Simulation summary

Compound  Space group  System  Method  Result
Y6CP2S3  No. 12  -  vdW-DF-C09  density of states within about 0.4 eV of the Fermi level 0.258 states/eV per atom
MgLaIrGe2  No. 22  F222 order  GGA-PBEsol  density of states within about 0.4 eV of the Fermi level 0.473 states/eV per atom; energy relative to the I-4m2 order 23.73 meV/atom